DFT results

Task: estimate the transition-state theory on RPBE//r2SCAN+rVV10 result for the reaction N-Hf(NH2)2(NEtMe)* + NH3 → N-Hf(NH2)3* + HNEtMe (co-reactant's ligand exchange; following N-H* + Hf(NEtMe)4 → N-Hf(NEtMe)3* + HNEtMe and then N-Hf(NEtMe)3* + NH3 → N-Hf(NH2)(NEtMe)2* + HNEtMe and then N-Hf(NH2)(NEtMe)2* + NH3 → N-Hf(NH2)2(NEtMe)* + HNEtMe; the grafted Hf is bonded to one NH and one NH2 of the surface) on β-Si3N4(0001), surface coverage 6.0 NH2 nm⁻² and 6.0 NH nm⁻² (in-plane supercell area 1.50 nm²) (remark: r2SCAN+rVV10 missed its lab check on barriers).
Answer: base-10 logarithm of the per-site rate (s⁻¹, per free site) of barrier crossing from the gas at 1 Torr and 100 °C -5.1, base-10 logarithm of the per-site rate (s⁻¹, per free site) of barrier crossing from the gas at 1 Torr and 200 °C -3.5, base-10 logarithm of the per-site rate (s⁻¹, per free site) of barrier crossing from the gas at 1 Torr and 300 °C -2.5 and base-10 logarithm of the per-site rate (s⁻¹, per free site) of barrier crossing from the gas at 1 Torr and 400 °C -1.7

Q: What does transition-state theory on RPBE//r2SCAN+rVV10 give for the reaction SiHCl3(g) → SiHCl2* + Cl* (dissociative adsorption; SiHCl2 goes to the Ge adatom and Cl to the Ge rest atom) at an adatom and the nearest rest atom (bare Ge and bare Ge) on clean Ge(111)-(2×2) adatom reconstruction (in-plane supercell area 1.66 nm²) (remark: r2SCAN+rVV10 missed its lab check on barriers)?
A: The base-10 logarithm of the per-site rate (s⁻¹, per free site) of barrier crossing from the gas at 1 Torr and 300 °C is -11.3, the base-10 logarithm of the per-site rate (s⁻¹, per free site) of barrier crossing from the gas at 1 Torr and 400 °C is -9.4 and the base-10 logarithm of the per-site rate (s⁻¹, per free site) of barrier crossing from the gas at 1 Torr and 500 °C is -7.9.

Q: What does transition-state theory on HSE06-D3(BJ)//r2SCAN+rVV10 give for the reaction SiH2Cl2(g) → SiHCl2* + H* (dissociative adsorption; SiHCl2 goes to the P atom and H to the Si atom) at the two atoms of one dimer (bare Si and bare P) on clean Si(001)-2×1 (2.36 nm² cell) (remark: r2SCAN+rVV10 missed its lab check on barriers; a lower path may exist; its electronic state is in doubt)?
A: The base-10 logarithm of the per-site rate (s⁻¹, per free site) of barrier crossing from the gas at 1 Torr and 400 °C is 0.8, the base-10 logarithm of the per-site rate (s⁻¹, per free site) of barrier crossing from the gas at 1 Torr and 600 °C is 1.0, the base-10 logarithm of the per-site rate (s⁻¹, per free site) of barrier crossing from the gas at 1 Torr and 800 °C is 1.1, the base-10 logarithm of the per-site rate (s⁻¹, per free site) of barrier crossing from the gas at 1 Torr and 1000 °C is 1.2, the log10[k(400 °C)/s⁻¹], starting from the adsorbed state is 6.9 and the log10[k(600 °C)/s⁻¹], starting from the adsorbed state is 7.9.

Task: estimate the transition-state theory on r2SCAN+rVV10 result for the reaction SiCl2(g) + CH3* → CH2(SiHCl2)* (insertion in a surface bond) at a surface Si atom on 4H-SiC(0001) that is otherwise covered with H (H* on an Si next to the site, 0.98 nm² cell) (remark: not checked against measurements).
Answer: base-10 logarithm of the per-site rate (s⁻¹, per free site) of barrier crossing from the gas at 1 Torr and 1100 °C -3.8, base-10 logarithm of the per-site rate (s⁻¹, per free site) of barrier crossing from the gas at 1 Torr and 1350 °C -2.8 and base-10 logarithm of the per-site rate (s⁻¹, per free site) of barrier crossing from the gas at 1 Torr and 1600 °C -2.1

Task: estimate the transition-state theory on rev-vdW-DF2//r2SCAN+rVV10 result for the etch step (*O)3SiF + HF(g) → (*O)2SiF2 + *OH (HF breaking the Si-O back bond, with a neighbouring group of the surface as the proton's relay) on amorphous SiO2 with a surface concentration of 1.4 free –OH sites/nm² (central Si with r(Si–F) = 1.58 Å and r(Si–O) = 1.63, 1.63, 1.65 Å before reaction, scissile bond 1.63 Å, A_cell = 1.45 nm²) (remark: r2SCAN+rVV10 missed its lab check on barriers; one patch of a glass that a learned potential made; one site of one small amorphous model; other bonds change too; the surface is metastable, as it has a lower form).
Answer: log10 reaction rate (s⁻¹ per free site, from gas, 1 Torr, 25 °C) -16.0, log10 reaction rate (s⁻¹ per free site, from gas, 1 Torr, 250 °C) -7.7, log10 reaction rate (s⁻¹ per free site, from gas, 1 Torr, 600 °C) -3.3, log base 10 of the per-second reaction rate constant of the adsorbed species at 25 °C -12.9, log base 10 of the per-second reaction rate constant of the adsorbed species at 250 °C -2.0 and log base 10 of the per-second reaction rate constant of the adsorbed species at 600 °C 3.8

Task: estimate the transition-state theory on HSE06-D3(BJ)//r2SCAN+rVV10 with a ωB97M-V cluster correction result for the reaction SiH2Cl2(g) → SiH2Cl* + Cl* (dissociative adsorption; SiH2Cl goes to the Sn atom and Cl to the Si atom) at the two atoms of one dimer (bare Si and bare Sn) on H/Si(001)-(2×1), H-covered everywhere but the reaction site (in-plane supercell area 2.36 nm²) (remark: r2SCAN+rVV10 missed its lab check on barriers; a barrierless path may exist).
Answer: base-10 logarithm of the per-site rate (s⁻¹, per free site) of barrier crossing from the gas at 1 Torr and 400 °C 1.1, base-10 logarithm of the per-site rate (s⁻¹, per free site) of barrier crossing from the gas at 1 Torr and 600 °C 1.2, base-10 logarithm of the per-site rate (s⁻¹, per free site) of barrier crossing from the gas at 1 Torr and 800 °C 1.3, base-10 logarithm of the per-site rate (s⁻¹, per free site) of barrier crossing from the gas at 1 Torr and 1000 °C 1.5, log10[k(400 °C)/s⁻¹], starting from the adsorbed state 8.2 and log10[k(600 °C)/s⁻¹], starting from the adsorbed state 9.1

Q: What does transition-state theory on ωB97M-V//r2SCAN+rVV10 give for the etch step CHF3(g) → CF2 (near the surface, with no covalent bond to it) + F (on 1 Hf) + H (on 1 O) (CHF3 breaking its C-F bond) on bare amorphous HfO2 (1.19 nm² cell) (remark: not checked against measurements; one patch of a glass that a learned potential made)?
A: The log10 of the rate per empty site in s⁻¹ for gas-phase reactant at 1 Torr crossing the barrier at 600 °C is 4.2, the log10 of the kinetic constant in s⁻¹ for the adsorbed molecule passing over the barrier at 25 °C is 5.0, the log10 of the kinetic constant in s⁻¹ for the adsorbed molecule passing over the barrier at 250 °C is 8.3 and the log10 of the kinetic constant in s⁻¹ for the adsorbed molecule passing over the barrier at 600 °C is 10.2.

Q: What does transition-state theory on r2SCAN+rVV10 give for the ligand transfer F* + B(CH3)3 → CH3* + BF(CH3)2, which hands CH3 to a top Hf atom (originally bonded to 6 F) on (100) surface of HfF4 (1.52 nm² slab cell) (remark: this method missed its lab check on barriers; the products lie above the transition state)?
A: The log10 of the rate per empty site in s⁻¹ for gas-phase reactant at 1 Torr crossing the barrier at 150 °C is -1.8, the log10 of the rate per empty site in s⁻¹ for gas-phase reactant at 1 Torr crossing the barrier at 250 °C is -1.6, the log10 of the rate per empty site in s⁻¹ for gas-phase reactant at 1 Torr crossing the barrier at 350 °C is -1.4, the log10 of the kinetic constant in s⁻¹ for the adsorbed molecule passing over the barrier at 150 °C is 5.7, the log10 of the kinetic constant in s⁻¹ for the adsorbed molecule passing over the barrier at 250 °C is 6.6 and the log10 of the kinetic constant in s⁻¹ for the adsorbed molecule passing over the barrier at 350 °C is 7.3.

Q: What does transition-state theory on rev-vdW-DF2//r2SCAN+rVV10 give for the reaction Si-H* + Si2Cl6 → Si-Si(SiCl3)Cl2* + HCl (ligand exchange on a hydrogen-ended surface; SiCl3 = trichlorosilyl) on 2×1-reconstructed Si(100) with each dimer atom terminated by one H (in-plane supercell area 1.18 nm²) (remark: not checked against measurements)?
A: The base-10 logarithm of the per-site rate (s⁻¹, per free site) of barrier crossing from the gas at 1 Torr and 100 °C is -16.6, the base-10 logarithm of the per-site rate (s⁻¹, per free site) of barrier crossing from the gas at 1 Torr and 200 °C is -13.0, the base-10 logarithm of the per-site rate (s⁻¹, per free site) of barrier crossing from the gas at 1 Torr and 300 °C is -10.5, the base-10 logarithm of the per-site rate (s⁻¹, per free site) of barrier crossing from the gas at 1 Torr and 400 °C is -8.8, the log10[k(100 °C)/s⁻¹], starting from the adsorbed state is -9.5 and the log10[k(200 °C)/s⁻¹], starting from the adsorbed state is -4.7.

Task: estimate the transition-state theory on r2SCAN+rVV10 result for the reaction Si2H6(g) → Si2H5* + H* (dissociative adsorption) at the two atoms of one dimer (bare Si and bare Si) on clean Si(001)-(2×1) with one Ge atom in the nearest equivalent top-layer site not bonded to the reaction site (in-plane supercell area 2.36 nm²) (remark: this method missed its lab check on barriers).
Answer: base-10 logarithm of the per-site rate (s⁻¹, per free site) of barrier crossing from the gas at 1 Torr and 400 °C 4.0, base-10 logarithm of the per-site rate (s⁻¹, per free site) of barrier crossing from the gas at 1 Torr and 600 °C 3.3, base-10 logarithm of the per-site rate (s⁻¹, per free site) of barrier crossing from the gas at 1 Torr and 800 °C 3.0, base-10 logarithm of the per-site rate (s⁻¹, per free site) of barrier crossing from the gas at 1 Torr and 1000 °C 2.8, log10[k(400 °C)/s⁻¹], starting from the adsorbed state 10.2 and log10[k(600 °C)/s⁻¹], starting from the adsorbed state 10.5

Task: estimate the transition-state theory on RPBE//r2SCAN+rVV10 result for the etch step *AlF2 + HF(g) → *AlF2-F + H (on 1 O) (HF splitting its H-F bond) on amorphous Al2O3 with an areal fluorine density of 7.2 atoms/nm² (initial bond lengths of the site's one Al: Al–F 1.65 and 1.72 Å, Al–O 1.79 and 1.82 Å, 1.11 nm² surface cell) (remark: not checked against measurements; a higher saddle may lie on the way; a lower path may exist; one patch of a glass that a learned potential made; one site of one small amorphous model; the surface is metastable, as it has a lower form).
Answer: log10 reaction rate (s⁻¹ per free site, from gas, 1 Torr, 250 °C) -2.1, log10 reaction rate (s⁻¹ per free site, from gas, 1 Torr, 600 °C) -0.3, log base 10 of the per-second reaction rate constant of the adsorbed species at 25 °C -5.0, log base 10 of the per-second reaction rate constant of the adsorbed species at 250 °C 2.6 and log base 10 of the per-second reaction rate constant of the adsorbed species at 600 °C 6.7

Task: estimate the transition-state theory on RPBE//r2SCAN+rVV10 result for the ligand transfer F* + Al(CH3)3 → CH3* + AlF(CH3)2, which hands CH3 to a top Y atom (originally bonded to 8 F) on (010) surface of YF3 (1.66 nm² slab cell) (remark: r2SCAN+rVV10 missed its lab check on barriers; a higher saddle may lie on the way; a lower path may exist; the products lie above the transition state; the saddle may be that of another motion).
Answer: log10 of the rate per empty site in s⁻¹ for gas-phase reactant at 1 Torr crossing the barrier at 150 °C -12.0, log10 of the rate per empty site in s⁻¹ for gas-phase reactant at 1 Torr crossing the barrier at 250 °C -9.6 and log10 of the rate per empty site in s⁻¹ for gas-phase reactant at 1 Torr crossing the barrier at 350 °C -8.0